Calculated properties

Crystal & Case & Method & Remark & Log10 of the forward rate constant in s⁻¹ (200 °C) & Log10 of the forward rate constant in s⁻¹ (300 °C) & Log10 of the forward rate constant in s⁻¹ (400 °C) \\
\hline
the reaction Ir(C2H4)2(acac)* → Ir(CH3C(O)CC(CH3)O)(C2H4)2* + H* on Ir(211) precovered with 2.2 B per nm² & 1.82 nm² cell, acac: acetylacetonate & harmonic transition-state theory on optB88-vdW//rev-vdW-DF2 & the same calculation in rev-vdW-DF2 missed its lab check on clean surfaces' barriers; it may split as it lands; may be too fast, as any rise to the separated fragments isn't counted & 7.9 & 8.8 & 9.4 \\